crystal & symmetry & functional & energy of formation [eV/atom] \\
\hline
SnSb4Se7 & P-3m1 & r2SCAN+rVV10 & -0.3 \\